First-principles data

Within optB88-vdW, Bi replacing Sn (BiSn) in SnGeSe3 in #162 (site fraction 1/6) (remark: doubtful: the cells may differ in a second way, such as a distortion that only some of them made, so their differences needn't come from the stated change) is found to have a density of states within about 0.4 eV of the Fermi level of 0.296 states/eV per atom.